We ran DFT-HSE06 on a H interstitial neighboring a Ca atom occupying a Zr lattice site (H_{i}–Ca_{Zr}) in monoclinic ZrO2 (space group P2_1/c) (charge 0, spin 1/2, about C1 symmetry, nucleus: Zr with 7 O at 2.09 to 2.17 Å, 2.09 Å from the atom with the most spin) (remark: this charge is never the stable one; the isotropic part lacks core polarization) and found that its ⁹¹Zr dipolar hyperfine term T (A∥ = a_iso + 2T) is -0.72 MHz.